First-principles data

| crystal | symmetry | functional | ΔHf [eV/atom] | observed |
|---|---|---|---|---|
| monoclinic Cu2S | P2_1, No. 4 | r²SCAN+rVV10 | -0.2 | Cu2S (phase not stated): formation enthalpy -80 kJ/mol (298 K) |
| cubic Cu4Ga6InNbNi4 | P-43m, No. 215 | r²SCAN+rVV10 | -0.1 | - |